{"formula": "the reaction Ru(PF3)5* → Ru(PF3)4* + PF3* on Ru(0001) precovered with 1.9 PF3 per nm²", "case": "1.59 nm² cell", "xc": "harmonic transition-state theory on RPBE//rev-vdW-DF2", "remark": "any barrier to entering the layer is left out; the saddle is mainly another motion than the bond's breaking; may be too fast, as any rise to the separated fragments isn't counted; further bonds break past the saddle", "log₁₀ of the reaction probability per gas-surface collision at 300 °C, without blocking by the layer": -25.4}